EAM (force field) run on Ag₇Pt₂ (space group No. 189) finished: shear modulus (Hill average) = 36.17 GPa, Young's modulus (Hill average) = 98.74 GPa, elastic constant C11 = 176.0 GPa, elastic constant C12 = 95.65 GPa, elastic constant C13 = 82.09 GPa, elastic constant C33 = 228.0 GPa
MACE-MPA-0 (machine-learned potential) run on MgNiSn₂ (space group No. 65) finished: shear modulus (Hill average) = 27.32 GPa, Young's modulus (Hill average) = 71.02 GPa, Poisson's ratio (Hill average) = 0.300, longitudinal speed of sound in a polycrystal = 3.947 km/s, transverse speed of sound in a polycrystal = 2.110 km/s, elastic Debye temperature = 251.6 K